revPBE+D3 run on aluminum bromide (space group P21/c) finished: theoretical least direct gap = 4.05 eV
DFT-PBE run on cubic perovskite KMnF3 (space group Pm-3m) (remark: in its own antiferromagnetic order) finished: net moment = 0.00 μB/atom